DFT results

RPBE//rev-vdW-DF2 gives the reaction W(Cp)* + H* → W* + CpH* on W(110) (remark: the saddle is only one stage's, and another may be higher; DFT didn't follow the whole path) an energy barrier measured from the isolated adsorbed reactants of 2.24 eV.
PBEsol on r²SCAN geometries gives aluminum on the phosphorus site (AlP) in molybdenum monophosphide in P6̄m2, #187 (remark: not checked against measurements) a solution energy of Al relative to bulk Al and bulk P of 1.83 eV.
r²SCAN+rVV10 predicts that a fully strained (unrelaxed in-plane) epitaxial Pt layer on Rh(100) (3 monolayers) has a work function Φ of 5.89 eV, a shortest distance between the first layer and substrate Rh atoms of 2.73 Å, a q_Bader per atom (first layer) of -0.10 e, a size of the outermost atomic layer's Hirshfeld spin moment, per atom of 0.00 μ_B and a top-layer d-band center, εd − EF of -2.34 eV.
HSE06 on r²SCAN geometries gives an O atom (bonded to 3 Ga at 1.87 to 2.01 Å) in a-InGaZnO (In:Ga:Zn = 3:1:2) (defect-free, quenched sample 3) (remark: such values missed their lab check; a learned potential made the glass) a C_Q(¹⁷O) of 5.25 MHz.
r²SCAN-D4//ωB97X-D3(BJ) gives gaseous WCl4(OH)⁻ (triplet, anion of: tetrachloro(hydroxo)tungsten) (remark: the singlet is spin-contaminated, so the true gap is probably about twice this) a singlet–triplet splitting ΔEST (singlet minus triplet, no ZPE) of 0.35 eV.
ωB97M-V/SMD//B3LYP-D4 gives the cleavage of the Al-O bond in Al(OH)₂(H₂O)-OSi(OH)₃ (a model cluster for Al silicate) by aqueous HF (3 further explicit waters, etchant at 1 mol/L, a path on which the metal first binds the new group) (remark: this method missed its lab check; the metal has fewer neighbors than in many solids, so may react far more easily than its film; the metal may hold too few waters; ωB97M-V's barriers on metals are below measured ones; forms with a further bridge, which can be much lower, were left out) a gas-phase electronic contribution to ΔG‡ at 25 °C of 64.0 kJ/mol, an implicit solvation contribution to the free energy barrier at 25 °C of -23.2 kJ/mol, a vibrational zero-point term in the activation Gibbs energy at T = 25 °C of -2.1 kJ/mol, a thermal enthalpy term in the activation free energy at 25 °C of -2.7 kJ/mol and a −TΔS‡ at 25 °C of 5.6 kJ/mol.
r²SCAN+rVV10//rev-vdW-DF2 predicts that the reaction Ni(CH2CHCH2)(Cp)* → Ni(CH2CHCH)(Cp)* + H* on Al/Ni-terminated NiAl(110) precovered with 2.1 CH2CHCH2 per nm² (0.94 nm² cell) (remark: the same calculation in rev-vdW-DF2 missed its lab check on clean surfaces' barriers) has an activation energy from the adsorbed reactant of 1.29 eV, an ETS relative to the gas-phase reactant of 0.51 eV and a transition-state energy relative to that on the clean surface, both referenced to the gas phase of 0.28 eV.
r²SCAN+rVV10 predicts that SOCl₂ on the Si(100)-(2×1):H surface, one H on every dimer atom (coverage 0.85 per nm², intact) (remark: at best metastable, as a reacted form is lower in r2SCAN+rVV10) has a shortest adsorbate-surface S(ads)···H(surf) contact (non-bonded) of 2.76 Å, a largest change in S-O bond length on adsorption of 0.005 Å and a largest change in S-Cl bond length on adsorption of 0.003 Å.
r²SCAN+rVV10 gives the band of the C-H stretch of CH2 bonded to C and N (mixed with the symmetric C-H stretch of CH3 bonded to N; the lower in wavenumber of 2 such; one mode per cell) at the reacting site after the step O-H* + Hf(NEtMe)4 → O-Hf(NEtMe)3* + HNEtMe on germanium (100)-(2×1) surface with one OH group and one hydrogen atom per dimer and the groups lined up on one side of the row (1.3 nm² cell) (remark: the product may have lower forms) a wave number (harmonic) of 2938 cm-1 and an anharmonic wavenumber estimated from a Morse potential of 2804 cm-1.
HSE06-D3(BJ)//r²SCAN+rVV10 predicts that the reaction AlMe3 → AlMe2* + Me* (dissociative adsorption) on bare α-Al2O3(0001) (1.37 nm² cell) (remark: not checked against measurements) has an adsorption energy E_ads of the reactant (negative = exothermic) of -4.00 eV and a reaction energy (from the separated reactants to the product, at the best site found) of -4.13 eV.
PBE0-D3(BJ)//ωB97X-D3(BJ) predicts that the gas-phase dissociative ionization e⁻ + BOF → BF + O⁺ + 2 e⁻ (remark: not checked against measurements) has a minimum energy thermochemically required for the reaction at 0 K of 21.28 eV.
r2SCAN predicts that the hydrogen interstitial next to strontium on the hafnium site (Hᵢ–Sr_Hf) in monoclinic hafnium dioxide (net spin 0 μB at charge +1 and 1 μB at charge 0) (remark: one charge is never the lowest (negative U); such energies were too low in their lab check) has a vertical PL energy, conduction band electron captured by the defect at q = +1 of 0.64 eV.
ωB97M-V/SMD//B3LYP-D4 gives the Si-C bond-breaking step in wet etching of low-k SiCOH (modeled by the Si(OSiH₃)₃-CH₃ cluster) by H₃PO₄ in water (3 further explicit waters, etchant at 1 mol/L, direct path with no adduct) (remark: this method missed its lab check) a gas-phase electronic contribution to ΔG‡ at 25 °C of 36.6 kJ/mol, an implicit solvation contribution to the free energy barrier at 25 °C of 88.9 kJ/mol, a vibrational zero-point term in the activation Gibbs energy at T = 25 °C of 2.3 kJ/mol, a thermal enthalpy term in the activation free energy at 25 °C of -6.5 kJ/mol and a −TΔS‡ at 25 °C of 72.7 kJ/mol.
detailed balance with unit sticking on optB88-vdW//rev-vdW-DF2 predicts that C₆H₆ adsorbed on the Co (0001) facet (remark: the same calculation in rev-vdW-DF2 missed its lab check on binding energies) has a desorption rate constant at 200 °C, log10(k/s⁻¹) of 1.1, a desorption rate constant at 300 °C, log10(k/s⁻¹) of 3.7 and a desorption rate constant at 400 °C, log10(k/s⁻¹) of 5.5.
CCSD(T)//ωB97X-D3(BJ) gives the gas-phase ion-pair formation e⁻ + GeH2(vinyl) → GeH2⁻ + C2H3⁺ + e⁻ (remark: not checked against measurements) a minimum energy thermochemically required for the reaction at 0 K of 10.12 eV.
LC-ωPBE-D3(BJ)/SMD//B3LYP-D4 gives the aqueous cleavage of the Si-O bond of Si(OH)3-OSiH3 (a cluster model of SiO2) by water (helped by acetic acid) (3 further explicit waters, etchant at 1 mol/L, an alternative to the lowest path found, associative path) (remark: this method missed its lab check) a maximum Gibbs energy rise from the reactants or any minimum to a later transition state at 25 °C of 77.9 kJ/mol.
HSE06 gives the hydrogen interstitial next to the gallium vacancy (Hᵢ–V_Ga) in wurtzite gallium(III) nitride (charge -1, spin 1/2, about C1 symmetry, nucleus: Ga with 4 N at 1.93 to 1.95 Å, 1.93 Å from the atom with the most spin) (remark: the isotropic part lacks core polarization) an A_iso(⁶⁹Ga) of -103 MHz and a Ga-69 dipolar hyperfine constant A_dip (A∥ = A_iso + 2A_dip) of 1.01 MHz.
r²SCAN with semicore states gives a Zn atom (bonded to 4 O at 1.94 to 2.12 Å) in amorphous In-Ga-Zn oxide (In:Ga:Zn = 4:2:3) (defect-free, quenched sample 2) (remark: such values missed their lab check; a learned potential made the glass) a ⁶⁷Zn quadrupolar coupling constant C_Q of 31.9 MHz.
RPBE-D3//r²SCAN+rVV10 predicts that TiCl4 adsorbed on fluorinated wurtzite ZnO(10-10), with 11.9 F per nm² (coverage 0.75 per nm², reacted: split into TiCl3 (on F, O and Zn) and Cl (on Zn), 1 Ti-Cl bond opened) (remark: not checked against measurements; the surface is metastable, as it has a lower form; other products may be lower) has an energy change on reactive adsorption of the gas-phase molecule (negative if exothermic) of -0.87 eV.
r²SCAN with HSE06 band edges predicts that phosphorus on the fluorine site (PF) in tetragonal magnesium difluoride (with the pure elements as reservoirs) (remark: not checked against measurements) has an energy of defect formation with the Fermi level at the gap centre of 10.03 eV and a defect charge state q (EF at midgap) of 1 e.
LAK ΔSCF on r²SCAN geometries gives the O atom (of those within 4 Å) whose 1s level changes most at an O vacancy (charge +2) in a-InGaZnO (In:Ga:Zn = 1:1:2) (remark: not checked against measurements; a learned potential made the glass; without the cell's charged background, about 0.2 eV higher per unit of positive charge; some sites aren't minima in HSE06; most sites include a lasting rearrangement of the glass) a ΔEB(O 1s) relative to the O average in the defect-free film (mean of 19 sites) of 0.27 eV, a ΔBE(O 1s) relative to the O mean in the defect-free film (min of 19 sites) of -0.95 eV, a ΔBE(O 1s) relative to the O mean in the defect-free film (max of 19 sites) of 1.11 eV, an O 1s core-level binding energy shift relative to the O average in the defect-free film, averaged over the 3 sites bonded to 1 Ga and 3 Zn of 0.89 eV and an O 1s BE shift vs. the defect-free film's O mean (average of the 5 sites with 1 In, 1 Ga, and 2 Zn nearest neighbors) of 0.31 eV.
HSE06-D3(BJ)//r²SCAN+rVV10 predicts that butanethiol adsorbed on OH-covered wurtzite CoO(0001) (5.7 bridging OH/nm²) as a model for the native oxide on Co (1.40 nm² cell) (remark: not checked against measurements; includes a rearrangement of the surface) has an adsorption energy for molecular (undissociated) adsorption, negative if favorable of -1.03 eV.
r2SCAN gives a Zn atom (bonded to 3 O; to 4 O without the defect; 2.38 Å from the defect) at an O vacancy (charge +2; the missing O was bonded to 1 Ga and 2 Zn; nearest metals Zn at 2.4 Å, Ga at 2.5 Å, Zn at 2.7 Å, Zn at 3.0 Å and Zn at 3.4 Å) in a-InGaZnO (In:Ga:Zn = 5:1:3) (remark: such values missed their lab check; a learned potential made the glass; includes a lasting rearrangement of the glass) a ⁶⁷Zn quadrupolar coupling constant C_Q of 56.9 MHz and an EFG asymmetry parameter η of 0.16.
CCSD(T)//ωB97X-D3(BJ) gives the gas-phase dissociation SnCl(NMe2) → SnCl + NMe2 (remark: not checked against measurements) a bond dissociation energy at 0 K of 2.88 eV.
PBEsol ΔSCF on r²SCAN+rVV10 geometries gives a surface O atom (bonded to Si, and to Si of the adsorbate; accepting an H bond from O; 1.1 Å below the adsorbate-free surface's top heavy atom) beside reacted SiCl2 (inserted into a surface Si-O bond) on amorphous SiO₂ bearing 4.1 OH groups per square nanometer (coverage 0.69 per nm²) (remark: its lab check passed, but had no case like this; one small patch, and a learned potential made the glass; the surface is metastable, as it has a lower form; other products may be lower) a binding energy Eb of the oxygen 1s level with respect to the vacuum level of the surface without adsorbates (calibrated to one measured line) of 538.32 eV and an O 1s binding energy shift relative to the substrate peak of 0.16 eV.
ωB97M-V//r²SCAN+rVV10 predicts that phenol adsorbed on hydroxylated monoclinic ZrO2(-111), with 4.5 bridging OH per nm² (coverage 0.75 per nm², reacted: split into C6H5O (on Zr) and H (on O), 1 O-H bond opened) (remark: not checked against measurements; other products may be lower) has an energy change on reactive adsorption of the gas-phase molecule (negative if exothermic) of -1.94 eV.
ωB97M-V//ωB97X-D3(BJ) gives the gas-phase dissociation GeF4(PMe3) → GeF4 + PMe3 (remark: not checked against measurements) a bond dissociation energy at 0 K of 0.84 eV.
r²SCAN on r²SCAN+rVV10 geometries gives a C atom (bonded to H and 2 C, and to 2 Ir of the surface) of intact adsorbed RuCp2 on adsorbate-free Ir(111) (coverage 0.98 per nm²) (remark: partly dissociated, with a bond stretched by over 18%; at best metastable, as a reacted form is lower) a C Bader charge (ground state) of -0.18 e, a net Bader charge of the core-ionized carbon atom, core-hole charge included of -1.07 e and an extra electrons in the adsorbate's Bader volumes with the core hole relative to the ground state (overestimate of charge transfer) of 0.93.
HSE06-D3//r²SCAN+rVV10 gives TiCl₄ adsorbate on a clean MgO(100) substrate (coverage 0.71 per nm², intact) (remark: not checked against measurements; a bond of the surface opens) an E_slab+ads − E_slab − E_ads,free of -2.85 eV.
r2SCAN gives a carbon interstitial (Cᵢ) in 4H-carborundum (net spin 1 μB at charge -1 and 0 μB at charge -2) (remark: this method missed its lab check) an E(-1/-2) - E_VBM of 2.34 eV and an E_CBM - E(-1/-2) of 0.26 eV.
PBE0-D3(BJ)//ωB97X-D3(BJ) predicts that the gas-phase ion-pair formation e⁻ + Hf(tBu)(OMe)3 → Hf(tBu)(OMe)2⁺ + OCH3⁻ + e⁻ (remark: not checked against measurements) has a minimum energy thermochemically required for the reaction at 0 K of 9.22 eV.
B2GP-PLYP-D3(BJ)//ωB97X-D3(BJ) gives the gas-phase DEA channel SeH(SiH₃) + e⁻ → SeH⁻ + SiH₃ (remark: not checked against measurements) a minimum energy thermochemically required for the reaction at 0 K of 1.12 eV.